First-principles data

Task: estimate the r²SCAN on r²SCAN+rVV10 geometries result for a surface Si atom (bonded to 2 Si and 2 Ti, and to C of the adsorbate; level with the adsorbate-free surface's top heavy atom; one of 2 alike) beside reacted CF (split into C (on Si and Ti) and F (on Ti)) on bare TiSi₂ (001) substrate (C54 phase) (0.64 nm⁻² coverage) (remark: the thin slab distorts; the surface is metastable, as it has a lower form; other products may be lower).
Answer: ground-state Bader charge of Si 0.57 e and Bader charge of Si with the core hole (hole charge included) -0.18 e

Task: estimate the r²SCAN on r²SCAN+rVV10 geometries result for a surface Si atom (bonded to 3 O, and to N of the adsorbate; 1.8 Å below the adsorbate-free surface's top heavy atom) beside reacted ZrCp(NMe2)3 (split into C9H17FN2Zr (with F from the slab, with no bond to the surface) and C2H6N (on Si)) on α-cristobalite SiO2(101) with 4.9 F per nm² (coverage 0.61 per nm²) (remark: other products may be lower).
Answer: ground-state Bader charge of Si 3.19 e and Bader charge of Si with the core hole (hole charge included) 3.38 e

Task: estimate the r2SCAN meta-GGA result for titanium at the silicon position paired with interstitial hydrogen (Ti_Si–Hᵢ) in 4H-SiC (4H polytype, charge +1, on the Si site with 4 C at 1.88 to 1.89 Å, atom: Si with 4 C at 1.84 to 1.98 Å and 1 Ti at 2.57 Å, 2.6 Å from the defect).
Answer: ground-state Bader charge of Si 2.69 e and defect-induced change in the Bader charge on silicon -0.04 e

Q: What does r2SCAN meta-GGA give for an extra Si atom in amorphous Ni60Nb40 (relaxed from the largest voids, mean over sites) (remark: a learned potential made the glass)?
A: The Bader charge of Si at rest is -0.18 e, the QTAIM atomic volume of Si at the equilibrium position is 13.2 Å3, the magnetic moment of Si at its equilibrium site is 0 Bohr magnetons and the equilibrium distance between Si and the closest atom is 2.25 Å.

Q: What does r²SCAN on r²SCAN+rVV10 geometries give for a Si atom (bonded to 3 H and N, and to 3 Co of the surface; one of 2 alike) of intact adsorbed trisilylamine on bare Co(0001) (coverage 1.19 per nm²) (remark: at best metastable, as a reacted form is lower)?
A: The ground-state Bader charge of Si is 2.26 e, the Bader charge of Si with the core hole (hole charge included) is 1.22 e and the extra electrons in the adsorbate's Bader volumes with the core hole relative to the ground state (overestimate of charge transfer) is 1.08.

Task: estimate the r2SCAN meta-GGA result for titanium at the hafnium position paired with an oxygen vacancy (Ti_Hf–V_O) in tetragonal HfSiO₄ (I4₁/amd) (q = +2).
Answer: Bader charge of one Si atom 3.2 Å from the defect center 3.18 e, Bader charge of one O atom 3.3 Å from the defect center -1.48 e, average Bader charge of 2 O atoms 3.4 Å from the defect center -1.48 e, Bader charge of one O atom 3.5 Å from the defect center -1.48 e, Bader charge of one Si atom 3.6 Å from the defect center 3.16 e and Bader charge of one O atom 3.6 Å from the defect center -1.52 e

Q: What does r²SCAN on r²SCAN+rVV10 geometries give for a Si atom (bonded to 2 H and 2 N, and to O of the surface) of intact adsorbed SiH2(NEt2)2 on surface-hydroxylated m-HfO₂(1̄11) (2.3 OH_t and 2.3 OH_br per nm²) (0.57 nm⁻² coverage)?
A: The ground-state Bader charge of Si is 2.87 e, the Bader charge of Si with the core hole (hole charge included) is 2.40 e and the extra electrons in the adsorbate's Bader volumes with the core hole relative to the ground state (overestimate of charge transfer) is 0.31.

Q: What does r²SCAN on r²SCAN+rVV10 geometries give for a Si atom (in Cl4Si2; bonded to 2 Cl and Si, and to O of the surface; one of 2 alike) of reacted Si2Cl6 (split into Cl4Si2 (on Cu and O) and 2 × Cl (on Cu)) on bare Cu2O(111) (coverage 0.81 per nm²) (remark: another termination may be more stable; the surface is metastable, as it has a lower form; other products may be lower)?
A: The ground-state Bader charge of Si is 2.13 e.

Q: What does r²SCAN on r²SCAN+rVV10 geometries give for a surface Si atom (bonded to 3 Si, and to O of the adsorbate; level with the adsorbate-free surface's top heavy atom) beside reacted acetone (turned into C3H7O (with H from the slab, on Si)) on Si(111), with one H on each top Si atom (coverage 0.87 per nm²) (remark: other products may be lower)?
A: The ground-state Bader charge of Si is 0.93 e and the Bader charge of Si with the core hole (hole charge included) is -0.29 e.

Task: estimate the r²SCAN on r²SCAN+rVV10 geometries result for a Si atom (bonded to 3 H and N) of intact adsorbed SiH3(NiPr2) on clean (100) surface of germanium with p(2×2) ordering of buckled dimers (0.78 nm⁻² coverage).
Answer: ground-state Bader charge of Si 2.71 e, Bader charge of Si with the core hole (hole charge included) 1.92 e and extra electrons in the adsorbate's Bader volumes with the core hole relative to the ground state (overestimate of charge transfer) 0.30

Task: estimate the r²SCAN on r²SCAN+rVV10 geometries result for a Si atom (in Cl5Si2; bonded to 2 Cl and Si, and to O of the surface) of the adsorbed product of the step O-H* + Si2Cl6 → O-Si(SiCl3)Cl2* + HCl (SiCl3 = trichlorosilyl) on (OH + H)/GaAs(110) (one Ga-OH bond per top Ga, one As-H bond per top As) (0.74 nm⁻² coverage) (remark: the surface is metastable, as it has a lower form; the product may have lower forms).
Answer: ground-state Bader charge of Si 2.50 e, Bader charge of Si with the core hole (hole charge included) 1.69 e and extra electrons in the adsorbate's Bader volumes with the core hole relative to the ground state (overestimate of charge transfer) 0.28

Q: What does r²SCAN on r²SCAN+rVV10 geometries give for a surface Si atom (bonded to 3 N, and to Cl of the adsorbate; 0.2 Å above the adsorbate-free surface's top heavy atom) beside intact adsorbed SiCl4 on bare (101̄0)-oriented β-Si₃N₄ surface (0.76 nm⁻² coverage) (remark: at best metastable, as a reacted form is lower)?
A: The ground-state Bader charge of Si is 3.01 e and the Bader charge of Si with the core hole (hole charge included) is 2.87 e.

Q: What does r2SCAN meta-GGA give for C on N's site next to C on N's site in Si2N2O (Cmc21) (charge +2)?
A: The Bader charge of one Si atom 1.7 Å from the defect center is 2.96 e, the Bader charge of one Si atom 2.2 Å from the defect center is 3.07 e, the Bader charge of one Si atom 2.3 Å from the defect center is 3.07 e, the Bader charge of one Si atom 2.5 Å from the defect center is 3.06 e, the Bader charge of one N atom 2.6 Å from the defect center is -2.30 e and the Bader charge of one O atom 2.8 Å from the defect center is -1.62 e.

Task: estimate the r²SCAN on r²SCAN+rVV10 geometries result for a Si atom (in a molecule with no bond to the surface; bonded to 2 N and 2 C) of intact adsorbed SiMe2(NMe2)2 on 1 ML H(fcc)/Ru(0001) (0.99 nm⁻² coverage) (remark: at best metastable, as a reacted form is lower).
Answer: ground-state Bader charge of Si 2.93 e

Q: What does r2SCAN meta-GGA give for Si_i in amorphous Ru₄₆W₂₈N₂₆ (initially placed in the largest voids and relaxed, averaged over sites) (remark: a learned potential made the glass)?
A: The Bader charge of Si at rest is 1.03 e, the QTAIM atomic volume of Si at the equilibrium position is 10.5 Å3, the magnetic moment of Si at its equilibrium site is 0 Bohr magnetons and the equilibrium distance between Si and the closest atom is 2.06 Å.

Q: What does r²SCAN on r²SCAN+rVV10 geometries give for a surface Si atom (bonded to 4 Ni and Si, and to C of the adsorbate; 0.2 Å above the adsorbate-free surface's top heavy atom; one of 2 alike) beside intact adsorbed dicobalt hexacarbonyl tert-butylacetylene on pristine NiSi(010) in the Pnma setting with b as the smallest lattice parameter (0.44 nm⁻² coverage) (remark: the thin slab distorts; the surface is metastable, as it has a lower form; partly dissociated, with a bond stretched by over 18%; a bond of the surface opens)?
A: The ground-state Bader charge of Si is 1.02 e, the Bader charge of Si with the core hole (hole charge included) is 0.20 e and the initial-state ΔBE(Si 2p3/2) range across like atoms (max − min) is 0.07 eV.

Q: What does r²SCAN on r²SCAN+rVV10 geometries give for a surface Si atom (bonded to 2 Si and Ge, and to O of the adsorbate; 3.4 Å below the adsorbate-free surface's top heavy atom) beside reacted N2O (split into N2 (with no bond to the surface) and O (on Si)) on (100)-oriented Si₀.₅Ge₀.₅ in the 2×1 dimer reconstruction with one chemisorbed Cl at every dimer atom (0.82 nm⁻² coverage) (remark: one random arrangement of the alloy; other products may be lower)?
A: The ground-state Bader charge of Si is 1.01 e and the Bader charge of Si with the core hole (hole charge included) is -0.05 e.

Task: estimate the r²SCAN on r²SCAN+rVV10 geometries result for a Si atom (in Cl2Si; bonded to 2 Cl, and to 3 Pd of the surface) of reacted SiH2Cl2 (split into Cl2Si (on Pd) and 2 × H (on Pd)) on bare Pd(111) (coverage 0.95 per nm²) (remark: other products may be lower).
Answer: ground-state Bader charge of Si 2.11 e, Bader charge of Si with the core hole (hole charge included) 1.16 e and extra electrons in the adsorbate's Bader volumes with the core hole relative to the ground state (overestimate of charge transfer) 1.52

Task: estimate the r2SCAN meta-GGA result for silicon at the indium position paired with zinc at the indium position (Si_In–Zn_In) in bixbyite In₂O₃ (Ia3̄) (charge 0, on the In site with 6 O at 2.13 to 2.23 Å, atom: Si with 4 O at 1.65 to 1.70 Å, part of the defect).
Answer: ground-state Bader charge of Si 3.18 e